Simulation summary

crystal & space group & case & functional & remark & result \\
\hline
cubic Rb$_2$TeBr$_6$ & - & - & PBE & without LO-TO splitting & top zone-centre optical mode 190 cm^-1 \\
MgZn5O6 & P3m1 & +0.8% biaxial strain in the (10-10) plane & PBE & - & volume per atom 12 Å3/atom \\
Ge$_2$Sc$_2$S$_2$Te$_3$ & Cm & external pressure of 1.5 GPa & WC & - & volume per atom 25 Å3/atom \\
LaRbS2 & R-3m & - & r2SCAN & - & hole effective mass (harmonic mean over directions) 0.742 m_0 \\
Zn$_3$InAlO$_6$ & R3m & +2% uniaxial strain parallel to [0001] & r2SCAN & - & minimum optical phonon frequency ω$_{min}$ at the Γ point (imaginary modes negative) 55.85 cm^-1 \\
TiVSi$_2$ & Pmmm & [100], [010] shear strain component = +2.4% & PBE & - & D(E) averaged from about 0.2 eV below to about 0.2 eV above E$_F$ 0.725 states/eV per atom; ⟨v$_F$⟩ 3.720 10⁵ m/s; strain energy 4.193 meV/atom; τ 4.084 GPa \\
W$_3$NbGe$_2$Si$_6$ & C2/m & - & PBE & - & mass density 9.224 g/cm3; average distance from each atom to its closest neighbor 2.651 Å; lattice parameter along the a axis 8.684 Å; b 3.272 Å; unit-cell edge length c 12.71 Å; lattice parameter β (conventional cell) 107.2 ° \\
PrMn2Ge2C & P4/mmm & - & MACE-MPA-0 (machine-learned potential) & without LO-TO splitting & top zone-centre optical mode 453 cm^-1 \\
ZrS$_2$ & - & 2D sheet, ε$_{xx}$ = +1.5%, other strain components zero, x ∥ shortest lattice vector & HSE06 & - & ionization energy 7.0 eV \\
LuFe$_2$Co$_2$Pb$_2$ & Pnnm & - & PBE & - & magnetic moment per atom 1.0 μB/atom \\
InGa4ScN6 & Cm & - & revPBE & - & electron band mass 0.18 m_0 \\
Sc3In3AlN7 & Cm & +2% biaxial strain in the (001) plane & MACE-MPA-0 (machine-learned potential) & - & strain energy 11.16 meV/atom; average in-plane stress (tensile positive) 7.358 GPa \\
Ba$_3$Hf$_3$Al$_2$P$_2$ & P$\bar{4}$m2 & - & r²SCAN+rVV10 & - & D(E) averaged from about 0.2 eV below to about 0.2 eV above E$_F$ 1.344 states/eV per atom \\
LaLiOS & P4/nmm & - & PBE+D3(BJ) & - & enthalpy of formation -2.6 eV atom⁻¹ \\
KSn2Cl5 & I4/mcm & - & PBEsol & - & volume per atom 26 Å3/atom \\
ordered KO$_3$Br$_{0.5}$Cl$_{0.5}$ & R3m & - & PBEsol & - & volume per atom 17 Å3/atom \\
GaAl4As5 & Imm2 & - & GFN1-xTB (tight binding) & - & minimum optical phonon frequency ω$_{min}$ at the Γ point (imaginary modes negative) 53.43 cm^-1 \\
ordered SrHf$_{0.5}$Zr$_{0.5}$O$_3$ & P4/mbm & (001) biaxial strain, ε = -1.2% & PET-OMAD-S (machine-learned potential) & - & volume per atom 13 Å3/atom \\
Mg5Hg3S4Se4 & R3m & -3% biaxial strain in the (0001) plane & PBE & - & volume per atom 25 Å3/atom \\
ordered RbCl$_{0.8}$I$_{0.2}$ & P4/mmm & at the lattice parameters of Cs$_5$Cl$_4$I & PBE & without LO-TO splitting & top zone-centre optical mode 133 cm^-1 \\
Sr2LaRuO6 & #148 & +3% biaxial strain parallel to (11-20) & MACE-MPA-0 (machine-learned potential) & - & strain energy 13.88 meV/atom; average in-plane stress (tensile positive) 4.654 GPa \\
CaPb$_3$I$_8$ & - & 2D sheet, in-plane ε$_{xx}$ = ε$_{yy}$ = +0.75% & PBE & - & minimum optical phonon frequency ω$_{min}$ at the Γ point (imaginary modes negative) 23.09 cm^-1 \\
ordered GaP$_{0.2}$Sb$_{0.8}$ & I$\bar{4}$ & - & PET-MAD-S 1.6 (machine-learned potential) & - & enthalpy of formation -0.3 eV atom⁻¹ \\
Sr3SeTe2 & P-6m2 & - & HSE06 & - & computed band gap 2.7 eV \\
MgZrO$_3$ & P4mm & - & LDA & doubtful: it relaxed to a cell whose proportions differ from the given one's by over 8% & volume per atom 13 Å3/atom \\
CuGeAlAs$_2$ & Pmmm & - & PBE & - & volume per atom 20 Å3/atom \\
ZnMn2Se4 & Fd-3m & - & WC & - & magnetic moment per atom 1.1 μB/atom \\
InGaS2 & I4/mcm & started as P4/ncc & LDA & - & computed band gap 0.0 eV \\
Ta2Nb2CN3 & I4/mmm & +3% biaxial strain in the (001) plane & r2SCAN & - & lattice parameter along the a axis 4.554 Å; unit-cell edge length c 8.758 Å; mass density 11.00 g/cm3; average distance from each atom to its closest neighbor 2.175 Å; min. Nb–1NN distance 2.132 Å; first-shell Nb bond distance (max.) 2.278 Å \\
Cs$_4$CdPb$_3$Br$_{12}$ & Im$\bar{3}$m & - & PBEsol & - & enthalpy of formation -1.4 eV atom⁻¹ \\
LiCrRu2 & Fm-3m & - & PBE & - & D(E) averaged from about 0.2 eV below to about 0.2 eV above E$_F$ 0.823 states/eV per atom; ⟨v$_F$⟩ 3.443 10⁵ m/s; Hill-averaged shear modulus G$_H$ 74.63 GPa; Hill Young's modulus E$_H$ 200.2 GPa; elastic constant C$_{11}$ 301.3 GPa; elastic constant C$_{12}$ 165.3 GPa \\
Ti3C2Al & P63/mmc & - & PET-OMat-S (machine-learned potential) & - & enthalpy of formation -0.8 eV atom⁻¹ \\